{"compound": "Mg6S5Te", "space_group": "P3m1", "method": "PBEsol", "lowest Γ-point phonon frequency excluding acoustic modes (imaginary reported as negative) [cm⁻¹]": 28.15}
{"compound": "ordered AlAs0.875P0.125", "space_group": "Pmm2", "method": "GFN1-xTB (tight binding)", "lowest Γ-point phonon frequency excluding acoustic modes (imaginary reported as negative) [cm⁻¹]": 43.71}
{"compound": "In4ScAlN6", "space_group": "P3m1", "method": "PET-OMat-S (machine-learned potential)", "lowest Γ-point phonon frequency excluding acoustic modes (imaginary reported as negative) [cm⁻¹]": 48.82}
{"compound": "naquite (iron monosilicide)", "system": "uniaxial strain ∥ [001]: +2.4%, transverse dimensions constant", "method": "CHGNet 0.3.0 (machine-learned potential)", "lowest Γ-point phonon frequency excluding acoustic modes (imaginary reported as negative) [cm⁻¹]": 67.07}
{"compound": "4H-carborundum", "space_group": "P63mc", "system": "at a pressure of 12 GPa", "method": "PBEsol", "lowest Γ-point phonon frequency excluding acoustic modes (imaginary reported as negative) [cm⁻¹]": 187.7, "ε_∞ (isotropic average)": 7.095, "experiment": "SiC (4H, P63mc) at ambient pressure: electronic permittivity = 6.56 (in the basal plane)"}
{"compound": "Ba3SeTe2", "space_group": "P-6m2", "method": "PBEsol", "lowest Γ-point phonon frequency excluding acoustic modes (imaginary reported as negative) [cm⁻¹]": 43.27, "ε_∞ (isotropic average)": 6.074}
{"compound": "CuZn6O7", "space_group": "R3m", "method": "MACE-MPA-0 (machine-learned potential)", "lowest Γ-point phonon frequency excluding acoustic modes (imaginary reported as negative) [cm⁻¹]": 36.09}
{"compound": "ordered Ge0.75Si0.25", "space_group": "P-4m2", "system": "[100] axis strained uniaxially by -1.5%", "method": "Tersoff (force field)", "lowest Γ-point phonon frequency excluding acoustic modes (imaginary reported as negative) [cm⁻¹]": 169.9}
{"compound": "BiSbSe3", "system": "atomically thin sheet, strained +2.4% along both in-plane axes", "method": "LDA", "lowest Γ-point phonon frequency excluding acoustic modes (imaginary reported as negative) [cm⁻¹]": 47.58}
{"compound": "Zr2N2O", "space_group": "P21/m", "system": "(001) biaxial strain, ε = -1.5%", "method": "PET-MAD-S 1.6 (machine-learned potential)", "lowest Γ-point phonon frequency excluding acoustic modes (imaginary reported as negative) [cm⁻¹]": -64.65}
{"compound": "TlGaBi2", "space_group": "P-4m2", "method": "PBEsol", "lowest Γ-point phonon frequency excluding acoustic modes (imaginary reported as negative) [cm⁻¹]": 17.70}
{"compound": "breithauptite (nickel monoantimonide)", "system": "uniaxial strain ∥ [0001]: +2%, transverse dimensions constant", "method": "PBEsol", "lowest Γ-point phonon frequency excluding acoustic modes (imaginary reported as negative) [cm⁻¹]": 131.7}
{"compound": "CoCu2", "space_group": "C2/m", "method": "MACE-MPA-0 (machine-learned potential)", "lowest Γ-point phonon frequency excluding acoustic modes (imaginary reported as negative) [cm⁻¹]": 128.8}
{"compound": "AsPS3", "space_group": "C2/m", "method": "PBE+D3(BJ)", "lowest Γ-point phonon frequency excluding acoustic modes (imaginary reported as negative) [cm⁻¹]": -51.29}
{"compound": "CdHgSTe", "space_group": "P3m1", "system": "-1% biaxial strain in the (0001) plane", "method": "Stillinger-Weber (force field)", "lowest Γ-point phonon frequency excluding acoustic modes (imaginary reported as negative) [cm⁻¹]": 55.84}
{"compound": "ordered Ca0.5Sr0.5TiO3", "space_group": "Amm2", "method": "SevenNet-l3i5 (machine-learned potential)", "lowest Γ-point phonon frequency excluding acoustic modes (imaginary reported as negative) [cm⁻¹]": -27.18}
{"compound": "ordered TiCl1.5Br1.5", "system": "atomically thin sheet", "method": "PBE", "remark": "doubtful", "lowest Γ-point phonon frequency excluding acoustic modes (imaginary reported as negative) [cm⁻¹]": -99.39}
{"compound": "GaAl2As3", "space_group": "Imm2", "method": "PBEsol", "lowest Γ-point phonon frequency excluding acoustic modes (imaginary reported as negative) [cm⁻¹]": 80.13, "ε_∞ (isotropic average)": 10.74, "long-wavelength index of refraction (isotropic average)": 3.278}
{"compound": "MgHg2S3", "space_group": "P3m1", "method": "LDA", "lowest Γ-point phonon frequency excluding acoustic modes (imaginary reported as negative) [cm⁻¹]": 23.09}
{"compound": "Al2PSb", "space_group": "R3m", "method": "SevenNet-l3i5+D3(BJ) (machine-learned potential)", "lowest Γ-point phonon frequency excluding acoustic modes (imaginary reported as negative) [cm⁻¹]": 79.11}
{"compound": "ThO2", "space_group": "P42/mnm", "method": "PBEsol", "lowest Γ-point phonon frequency excluding acoustic modes (imaginary reported as negative) [cm⁻¹]": 61.33, "ε_∞ (isotropic average)": 4.353, "long-wavelength index of refraction (isotropic average)": 2.086, "birefringence (n_e − n_o)": 0.124, "experiment": "ThO2 (Fm-3m): electronic permittivity = 4.3 (square of refractive index above lattice frequencies), refractive index = 2.2 (visible spectrum)"}
{"compound": "Pb3SnSeTe3", "space_group": "P4/mmm", "method": "PBE", "lowest Γ-point phonon frequency excluding acoustic modes (imaginary reported as negative) [cm⁻¹]": -41.15}
{"compound": "Sc4InYN6", "space_group": "Cm", "method": "PET-OMAD-S (machine-learned potential)", "lowest Γ-point phonon frequency excluding acoustic modes (imaginary reported as negative) [cm⁻¹]": 118.7}
{"compound": "MgSiN2", "space_group": "R3m", "method": "PBE+D3", "lowest Γ-point phonon frequency excluding acoustic modes (imaginary reported as negative) [cm⁻¹]": 189.8}